According to r2SCAN+rVV10, Fr4BiSbCl12 (space group P4/mmm) has an E_hull of 0.0 meV per atom, a volumetric mass density of 4.72 g/cm³ and an E_form (SOC) of -1.679 eV/atom.

According to r²SCAN, SrIr2Ga2 (space group P4/nmm) has a resistivity × MFP, worst axis of 46.3 ×10⁻¹⁶ Ω m².